bismuth selenide bromide (BiSeBr) [P6<sub>3</sub>mc, no. 186], two-dimensional (2D) nanosheet, 1-layer-thick film by r2SCAN+D3(BJ) (remark: doubtful) → electron affinity 4.84 eV
AgAuIn(100) [P4/nmm, no. 129], d<sub>slab</sub> = 8.9 Å by r2SCAN meta-GGA → mean distance to the nearest neighbour 2.849 Å, distance between the film's outermost nuclei 7.215 Å, shortest distance between two atoms 2.800 Å